1. Ra2Ba3SrSe6 (Cm): DFT-HSE06 heat of formation -2.22 eV per atom
2. K3Na6AsP2 (Immm, orthorhombic): DFT-r2SCAN heat of formation -0.44 eV per atom
3. Rb2SeCl4I2 (I4/m, tetragonal): DFT-PBEsol heat of formation -1.10 eV per atom
4. SrAgZn2In (Imm2, orthorhombic): DFT-PBEsol heat of formation -0.24 eV per atom